Calculated properties

Crystal, Symmetry, Case, Method, Result
hexagonal Y3NiAlS7, #173, evaluated at temperature T = 600 K, r²SCAN, phonon thermal conductivity along the a axis 0.96 W/m·K; lattice contribution to the b-axis thermal conductivity 0.96 W/m·K; lattice thermal conductivity κ_l in the c direction 1.5 W/m·K
trigonal HfTi2S6, #162, evaluated at temperature T = 300 K, r²SCAN+rVV10, phonon thermal conductivity along the a axis 6.0 W/m·K; lattice contribution to the b-axis thermal conductivity 6.0 W/m·K; lattice thermal conductivity κ_l in the c direction 1.9 W/m·K
SrCaLaSbO6, Pc, at 600 K, r²SCAN, lattice heat conductivity 1.8 W/m·K; κ_L (isotopically pure) 1.8 W/m·K; phonon thermal conductivity for a grain size of 100 nm 1.5 W/m·K; phononic thermal diffusivity 0.65 mm²/s; C_V/V 2.76 MJ/(m³ K); anharmonic phonon linewidth as a percentage of phonon frequency (weighted by heat capacity) 5.9
monoclinic BaSrMgSi2O7, #4, evaluated at temperature T = 600 K, r²SCAN, lattice heat conductivity 1.7 W/m·K; κ_L (isotopically pure) 1.7 W/m·K; phonon thermal conductivity for a grain size of 100 nm 1.5 W/m·K; phononic thermal diffusivity 0.67 mm²/s; C_V/V 2.55 MJ/(m³ K); anharmonic phonon linewidth as a percentage of phonon frequency (weighted by heat capacity) 5.1
orthorhombic Ag2CdSnS4, #31, evaluated at temperature T = 300 K, r²SCAN+rVV10, lattice heat conductivity 0.66 W/m·K; κ_L (isotopically pure) 0.66 W/m·K; phonon thermal conductivity for a grain size of 100 nm 0.55 W/m·K; phononic thermal diffusivity 0.41 mm²/s; C_V/V 1.59 MJ/(m³ K); anharmonic phonon linewidth as a percentage of phonon frequency (weighted by heat capacity) 4.4
La5InS8, I-4, at 600 K, r²SCAN, phonon thermal conductivity along the a axis 0.70 W/m·K; lattice contribution to the b-axis thermal conductivity 0.70 W/m·K; lattice thermal conductivity κ_l in the c direction 0.72 W/m·K
stannite Cu2MgSnSe4, -, evaluated at temperature T = 300 K, r²SCAN, phonon thermal conductivity along the a axis 5.0 W/m·K; lattice contribution to the b-axis thermal conductivity 5.0 W/m·K; lattice thermal conductivity κ_l in the c direction 4.3 W/m·K
monoclinic Ag2Mg2TeO6, #12, evaluated at temperature T = 600 K, r²SCAN, lattice heat conductivity 5.4 W/m·K; κ_L (isotopically pure) 5.4 W/m·K; phonon thermal conductivity for a grain size of 100 nm 3.7 W/m·K; phononic thermal diffusivity 1.9 mm²/s; C_V/V 2.78 MJ/(m³ K); anharmonic phonon linewidth as a percentage of phonon frequency (weighted by heat capacity) 5.5
MgNb2S4, Pnnm, at 600 K, r²SCAN, lattice heat conductivity 6.8 W/m·K; κ_L (isotopically pure) 6.8 W/m·K; phonon thermal conductivity for a grain size of 100 nm 5.0 W/m·K; phononic thermal diffusivity 3.1 mm²/s; C_V/V 2.20 MJ/(m³ K); anharmonic phonon linewidth as a percentage of phonon frequency (weighted by heat capacity) 1.5
cubic Ba2PdZrO6, #225, evaluated at temperature T = 300 K, r²SCAN, lattice heat conductivity 8.8 W/m·K; κ_L (isotopically pure) 8.9 W/m·K; phonon thermal conductivity for a grain size of 100 nm 5.6 W/m·K; phononic thermal diffusivity 3.6 mm²/s; C_V/V 2.46 MJ/(m³ K); anharmonic phonon linewidth as a percentage of phonon frequency (weighted by heat capacity) 1.6
orthorhombic CdSbS2Cl, #62, evaluated at temperature T = 300 K, r²SCAN, lattice heat conductivity 0.93 W/m·K; κ_L (isotopically pure) 0.93 W/m·K; phonon thermal conductivity for a grain size of 100 nm 0.82 W/m·K; phononic thermal diffusivity 0.57 mm²/s; C_V/V 1.63 MJ/(m³ K); anharmonic phonon linewidth as a percentage of phonon frequency (weighted by heat capacity) 7.6
trigonal NiSnTeO6, #163, evaluated at temperature T = 600 K, r²SCAN+U, lattice heat conductivity 11 W/m·K; κ_L (isotopically pure) 11 W/m·K; phonon thermal conductivity for a grain size of 100 nm 6.9 W/m·K; phononic thermal diffusivity 3.2 mm²/s; C_V/V 3.44 MJ/(m³ K); anharmonic phonon linewidth as a percentage of phonon frequency (weighted by heat capacity) 1.8
monoclinic Ni5O6, #12, evaluated at temperature T = 600 K, r²SCAN+U, lattice heat conductivity 5.6 W/m·K; κ_L (isotopically pure) 5.6 W/m·K; phonon thermal conductivity for a grain size of 100 nm 4.3 W/m·K; phononic thermal diffusivity 1.4 mm²/s; C_V/V 4.03 MJ/(m³ K); anharmonic phonon linewidth as a percentage of phonon frequency (weighted by heat capacity) 3.5
tetragonal Li2HgGeSe4, #121, evaluated at temperature T = 300 K, r²SCAN+rVV10, lattice heat conductivity 1.7 W/m·K; κ_L (isotopically pure) 1.8 W/m·K; phonon thermal conductivity for a grain size of 100 nm 1.2 W/m·K; phononic thermal diffusivity 1.1 mm²/s; C_V/V 1.56 MJ/(m³ K); anharmonic phonon linewidth as a percentage of phonon frequency (weighted by heat capacity) 2.9
tetragonal Zn2MnO4, #95, evaluated at temperature T = 300 K, r²SCAN+U, phonon thermal conductivity along the a axis 12 W/m·K; lattice contribution to the b-axis thermal conductivity 12 W/m·K; lattice thermal conductivity κ_l in the c direction 13 W/m·K
tetragonal Nb4Co5Bi5, #82, evaluated at temperature T = 300 K, r²SCAN, phonon thermal conductivity along the a axis 7.0 W/m·K; lattice contribution to the b-axis thermal conductivity 7.0 W/m·K; lattice thermal conductivity κ_l in the c direction 8.1 W/m·K
trigonal SrVTeO6, #163, evaluated at temperature T = 600 K, r²SCAN, lattice heat conductivity 2.0 W/m·K; κ_L (isotopically pure) 2.0 W/m·K; phonon thermal conductivity for a grain size of 100 nm 1.8 W/m·K; phononic thermal diffusivity 0.72 mm²/s; C_V/V 2.78 MJ/(m³ K); anharmonic phonon linewidth as a percentage of phonon frequency (weighted by heat capacity) 7.3
YPS, Pnma, at 600 K, r²SCAN, phonon thermal conductivity along the a axis 3.5 W/m·K; lattice contribution to the b-axis thermal conductivity 4.3 W/m·K; lattice thermal conductivity κ_l in the c direction 1.9 W/m·K
monoclinic BaSnS2, #14, evaluated at temperature T = 300 K, r²SCAN+rVV10, phonon thermal conductivity along the a axis 1.7 W/m·K; lattice contribution to the b-axis thermal conductivity 0.81 W/m·K; lattice thermal conductivity κ_l in the c direction 1.5 W/m·K
ZnIr2Te4, Fd-3m, at 300 K, r²SCAN+rVV10, lattice heat conductivity 13 W/m·K; κ_L (isotopically pure) 14 W/m·K; phonon thermal conductivity for a grain size of 100 nm 5.1 W/m·K; phononic thermal diffusivity 8.3 mm²/s; C_V/V 1.58 MJ/(m³ K); anharmonic phonon linewidth as a percentage of phonon frequency (weighted by heat capacity) 0.43
rhombohedral La6RhO12, #148, evaluated at temperature T = 300 K, r²SCAN, lattice heat conductivity 3.6 W/m·K; κ_L (isotopically pure) 3.6 W/m·K; phonon thermal conductivity for a grain size of 100 nm 2.4 W/m·K; phononic thermal diffusivity 1.6 mm²/s; C_V/V 2.19 MJ/(m³ K); anharmonic phonon linewidth as a percentage of phonon frequency (weighted by heat capacity) 2.8
orthorhombic SbAsTe3, #62, evaluated at temperature T = 300 K, r²SCAN+rVV10, lattice contribution to the b-axis thermal conductivity 1.4 W/m·K
hexagonal Fe3(BO3)F3, #176, evaluated at temperature T = 300 K, r²SCAN+U, lattice heat conductivity 4.8 W/m·K; κ_L (isotopically pure) 4.9 W/m·K; phonon thermal conductivity for a grain size of 100 nm 3.5 W/m·K; phononic thermal diffusivity 1.7 mm²/s; C_V/V 2.75 MJ/(m³ K); anharmonic phonon linewidth as a percentage of phonon frequency (weighted by heat capacity) 2.5
cubic Ba2ScAsO6, #225, evaluated at temperature T = 600 K, r²SCAN, lattice heat conductivity 4.8 W/m·K; κ_L (isotopically pure) 4.9 W/m·K; phonon thermal conductivity for a grain size of 100 nm 3.6 W/m·K; phononic thermal diffusivity 1.6 mm²/s; C_V/V 3.04 MJ/(m³ K); anharmonic phonon linewidth as a percentage of phonon frequency (weighted by heat capacity) 4.1